| formula | symmetry | case | theory | remark | relaxed work of separation (both faces together) [J/m²] |
|---|---|---|---|---|---|
| Ru | P63/mmc | cleavage through a sheet of Ta on Ru sites in the (0001) plane, 7.9 Ta per nm² or 1 per 2 primitive cells of the plane, neutral cell, cut between atomic planes 2.13 Å apart | RPBE on rescaled r2SCAN geometries | not checked against measurements | 4.80 |
| Rh | Fm-3m | brittle cleavage along a (111) sheet of S solutes occupying Rh lattice sites, S coverage 4.0 atoms nm⁻² or 1 per 4 primitive 1×1 cells, no net cell charge, cleavage through a 2.19 Å interlayer gap | r2SCAN+rVV10 on r2SCAN geometries | not checked against measurements; r2SCAN probably overstates the clean faces' magnetism | 4.20 |